Calculated properties

[r2SCAN+U] LiTiSi2O6 clinopyroxene [C2/c]: heat of formation = -3.06 eV atom⁻¹
[r²SCAN] CaC2-type LuC2: heat of formation = -0.31 eV atom⁻¹; vs experimental value: formation enthalpy -117 kJ/mol, or -0.404 eV/atom (298 K)
[r²SCAN] BaGaGe5 [Cm]: heat of formation = -0.19 eV atom⁻¹
[HSE] GdAlWO6 [Pna21]: heat of formation = -2.89 eV atom⁻¹
[r2SCAN+rVV10] NaBa2LaTe4 [I-42d], no spin: heat of formation = -1.70 eV atom⁻¹
[GGA-PBE] PrZr3F15 [R3m]: heat of formation = -3.79 eV atom⁻¹
[r²SCAN] Li2Ti3Ag5 [P4/nmm]: heat of formation = -0.07 eV atom⁻¹
[r²SCAN] Ba7NiIn2 [Imm2]: heat of formation = -0.15 eV atom⁻¹
[r²SCAN] Gd2NiAu [Amm2]: heat of formation = -0.57 eV atom⁻¹
[GGA-PBEsol] TlV5S8 [C2/m]: heat of formation = -1.01 eV atom⁻¹
[r²SCAN] URe2C2 [P-3m1]: heat of formation = -0.09 eV atom⁻¹
[GGA-PBE] Co2SnGeTe2 [P21]: heat of formation = -0.18 eV atom⁻¹
[r²SCAN] K2LiOsO6 [Fmm2]: heat of formation = -1.45 eV atom⁻¹
[r2SCAN+D4] C5H5NBrCl [P21/m]: heat of formation = -0.14 eV atom⁻¹
[GGA-PBE] La2ZrTe6 [P-62m]: heat of formation = -1.11 eV atom⁻¹
[HSEsol] BaBeGe2Te6 [P1]: heat of formation = -0.53 eV atom⁻¹